Calculated properties

In<sub>3</sub>Al<sub>2</sub>GaN<sub>5</sub>As (Cm)
functional: BLYP
remark: doubtful: it includes the strain energy of another functional's geometry
alloy formation enthalpy from the Cm parent compounds In<sub>3</sub>Ga<sub>3</sub>N<sub>5</sub>As and In<sub>3</sub>Al<sub>3</sub>N<sub>5</sub>As: -9.793 meV/atom